compound & space group & case & method & remark & ΔE_B(Pt 4f) relative to Pt_Hf (q = -2) [eV] \\
\hline
ordered Hf0.5Zr0.5O2 & Pc, #7 & Pt-for-Hf substitution (Pt_Hf), polar orthorhombic phase, Hf and Zr in alternate (001) planes, charge -4, atom: Pt with 3 O at 2.03 to 2.40 Å, 1 Hf at 2.61 Å and 2 Zr at 2.73 to 2.89 Å, part of the defect & HSE06 ΔSCF on r²SCAN geometries & such values missed their lab check, which had only other elements & -2.34 \\